Calculated properties

crystal, system, method, shortest H(adsorbate)-Re(surface) bond length [angstrom]
atomic H adsorbed on clean Re(0001), coverage 0.95 per nm², r²SCAN+rVV10, 1.94